First-principles data

* isolated neutral Mo–Ta atom pair, most stable electronic state found, E = 0 for the dissociated atoms: scalar-relativistic LDA (remark: not checked against measurements) potential energy of interaction with the atoms 0.35 Å apart 10238.5 eV, potential energy of interaction with the atoms 0.4 Å apart 7009.1 eV, potential energy of interaction with the atoms 0.45 Å apart 4904.3 eV, potential energy of interaction with the atoms 0.5 Å apart 3446.1 eV, potential energy of interaction with the atoms 0.6 Å apart 1808.8 eV, potential energy of interaction with the atoms 0.7 Å apart 1024.0 eV
* isolated neutral Ne–Pd atom pair, most stable electronic state found, E = 0 for the dissociated atoms: scalar-relativistic CCSD(T) (remark: not checked against measurements) potential energy of interaction with the atoms 2 Å apart 0.714 eV, potential energy of interaction with the atoms 2.2 Å apart 0.315 eV, potential energy of interaction with the atoms 2.4 Å apart 0.143 eV, potential energy of interaction with the atoms 2.6 Å apart 0.064 eV
* isolated neutral K–Kr atom pair, most stable electronic state found, E = 0 for the dissociated atoms: scalar-relativistic ωB97M-V (remark: not checked against measurements) potential energy of interaction with the atoms 3.25 Å apart 0.118 eV, potential energy of interaction with the atoms 3.5 Å apart 0.071 eV
* isolated neutral In–Hg atom pair, most stable electronic state found, E = 0 for the dissociated atoms: scalar-relativistic CCSD(T) (remark: not checked against measurements) potential energy of interaction with the atoms 0.9 Å apart 520.2 eV, potential energy of interaction with the atoms 1 Å apart 333.1 eV, potential energy of interaction with the atoms 1.1 Å apart 217.4 eV, potential energy of interaction with the atoms 1.2 Å apart 143.9 eV, potential energy of interaction with the atoms 1.3 Å apart 94.15 eV, potential energy of interaction with the atoms 1.4 Å apart 61.82 eV
* isolated neutral Ni–Re atom pair, most stable electronic state found, E = 0 for the dissociated atoms: scalar-relativistic MP2 (remark: not checked against measurements; lacks spin-orbit coupling, which matters here; far from CCSD(T), as second order isn't enough) potential energy of interaction with the atoms 1.4 Å apart 16.22 eV, potential energy of interaction with the atoms 1.5 Å apart 8.767 eV, potential energy of interaction with the atoms 1.6 Å apart 4.064 eV
* isolated neutral N–Ba atom pair, most stable electronic state found, E = 0 for the dissociated atoms: scalar-relativistic ωB97M-V (remark: not checked against measurements) potential energy of interaction with the atoms 0.2 Å apart 7170.0 eV, potential energy of interaction with the atoms 0.25 Å apart 4418.3 eV, potential energy of interaction with the atoms 0.3 Å apart 2915.3 eV, potential energy of interaction with the atoms 0.35 Å apart 2032.0 eV, potential energy of interaction with the atoms 0.4 Å apart 1460.8 eV, potential energy of interaction with the atoms 0.45 Å apart 1064.1 eV
* isolated neutral I–Cs atom pair, most stable electronic state found, E = 0 for the dissociated atoms: scalar-relativistic PBE0 (remark: not checked against measurements) potential energy of interaction with the atoms 0.35 Å apart 10336.4 eV, potential energy of interaction with the atoms 0.4 Å apart 7212.3 eV, potential energy of interaction with the atoms 0.45 Å apart 5171.3 eV, potential energy of interaction with the atoms 0.5 Å apart 3799.9 eV, potential energy of interaction with the atoms 0.6 Å apart 2102.5 eV, potential energy of interaction with the atoms 0.7 Å apart 1272.0 eV
* isolated neutral Sr–Hg atom pair, most stable electronic state found, E = 0 for the dissociated atoms: scalar-relativistic r2SCAN (remark: not checked against measurements) potential energy of interaction with the atoms 0.8 Å apart 684.8 eV, potential energy of interaction with the atoms 0.9 Å apart 420.7 eV, potential energy of interaction with the atoms 1 Å apart 263.9 eV, potential energy of interaction with the atoms 1.1 Å apart 169.8 eV, potential energy of interaction with the atoms 1.2 Å apart 111.7 eV, potential energy of interaction with the atoms 1.3 Å apart 74.88 eV
* an isolated pair of neutral Ca and La atoms, lowest electronic state found, relative to the separate atoms: scalar-relativistic CCSD(T) (remark: not checked against measurements) potential energy of interaction with the atoms 0.9 Å apart 269.7 eV, potential energy of interaction with the atoms 1 Å apart 183.9 eV, potential energy of interaction with the atoms 1.1 Å apart 123.4 eV, potential energy of interaction with the atoms 1.2 Å apart 84.88 eV, potential energy of interaction with the atoms 1.3 Å apart 59.48 eV, potential energy of interaction with the atoms 1.4 Å apart 42.57 eV
* isolated neutral H–Ne atom pair, most stable electronic state found, E = 0 for the dissociated atoms: scalar-relativistic r2SCAN (remark: not checked against measurements) potential energy of interaction with the atoms 1.2 Å apart 1.830 eV, potential energy of interaction with the atoms 1.3 Å apart 1.341 eV, potential energy of interaction with the atoms 1.4 Å apart 0.975 eV, potential energy of interaction with the atoms 1.5 Å apart 0.703 eV, potential energy of interaction with the atoms 1.6 Å apart 0.503 eV, potential energy of interaction with the atoms 1.8 Å apart 0.250 eV
* isolated neutral Ag–Cs atom pair, most stable electronic state found, E = 0 for the dissociated atoms: scalar-relativistic MP2 (remark: not checked against measurements) potential energy of interaction with the atoms 1.6 Å apart 21.96 eV, potential energy of interaction with the atoms 1.8 Å apart 9.398 eV, potential energy of interaction with the atoms 2 Å apart 3.721 eV, potential energy of interaction with the atoms 2.2 Å apart 1.067 eV, potential energy of interaction with the atoms 2.4 Å apart -0.263 eV, potential energy of interaction with the atoms 2.6 Å apart -0.975 eV
* isolated neutral He–Rh atom pair, most stable electronic state found, E = 0 for the dissociated atoms: scalar-relativistic PBE0 (remark: not checked against measurements) potential energy of interaction with the atoms 2.2 Å apart 0.218 eV, potential energy of interaction with the atoms 2.4 Å apart 0.140 eV, potential energy of interaction with the atoms 2.6 Å apart 0.088 eV, potential energy of interaction with the atoms 2.8 Å apart 0.054 eV
* an isolated pair of neutral S and Xe atoms, lowest electronic state found, relative to the separate atoms: scalar-relativistic r2SCAN (remark: not checked against measurements) potential energy of interaction with the atoms 0.6 Å apart 929.5 eV, potential energy of interaction with the atoms 0.7 Å apart 562.1 eV, potential energy of interaction with the atoms 0.8 Å apart 357.5 eV, potential energy of interaction with the atoms 0.9 Å apart 240.2 eV, potential energy of interaction with the atoms 1 Å apart 165.3 eV, potential energy of interaction with the atoms 1.1 Å apart 114.1 eV
* isolated neutral S–Te atom pair, most stable electronic state found, E = 0 for the dissociated atoms: scalar-relativistic MP2 (remark: not checked against measurements) potential energy of interaction with the atoms 1 Å apart 143.2 eV, potential energy of interaction with the atoms 1.1 Å apart 96.87 eV, potential energy of interaction with the atoms 1.2 Å apart 65.18 eV, potential energy of interaction with the atoms 1.3 Å apart 42.80 eV, potential energy of interaction with the atoms 1.4 Å apart 26.97 eV, potential energy of interaction with the atoms 1.5 Å apart 15.97 eV
* an isolated pair of neutral C and Ga atoms, lowest electronic state found, relative to the separate atoms: scalar-relativistic ωB97M-V (remark: not checked against measurements) potential energy of interaction with the atoms 1.5 Å apart 0.125 eV, potential energy of interaction with the atoms 1.6 Å apart -1.384 eV
* isolated neutral F–Ne atom pair, most stable electronic state found, E = 0 for the dissociated atoms: scalar-relativistic CCSD(T) (remark: not checked against measurements) potential energy of interaction with the atoms 2.2 Å apart 0.072 eV, potential energy of interaction with the atoms 2.4 Å apart 0.019 eV